Simulation summary

formula & space group & functional & atomic volume [Å³/atom] \\
\hline
cubic perovskite CaNbO$_{3}$ & Pm-3m, cubic & LDA & 12.4 \\